rhombohedral Mg₂Cd₃S₃Te₂ [R3m], +0.8% uniaxial deformation along [112̄0] by HSE06 => mean ε_trans -0.263 %